Simulation summary

CrTeCl (I41md); r²SCAN+rVV10; hole mass in the heaviest direction: 1.44 mₑ; holes' distance to the next band at their edge: 0.00 eV; electrons' least distance to the next band, among the states near their edge: 0.00 eV; holes' least distance to the next band, among the states near their edge: 0.00 eV
Au2ScSn2Y (P-4m2, No. 115); r²SCAN+rVV10; hole mass in the heaviest direction: 0.47 mₑ; holes' distance to the next band at their edge: 0.00 eV; electrons' least distance to the next band, among the states near their edge: 0.00 eV; holes' least distance to the next band, among the states near their edge: 0.00 eV; mean mass of the heavier carrier: 0.45 mₑ; contrast between the electrons' and the holes' directions: 1.5